DFT results

rev-vdW-DF2 predicts that Ru(EtCp)2 adsorbed on Al/Ru-terminated RuAl(110) has a shortest C–Ru bond length between adsorbate and surface of 2.38 Å, a shortest H–Ru bond length between adsorbate and surface of 1.96 Å, a d_max(C-C) within the adsorbate of 1.53 Å, a longest ruthenium-carbon bond length in the adsorbate of 2.22 Å and a carbon–hydrogen bond length in the adsorbate of 1.14 Å.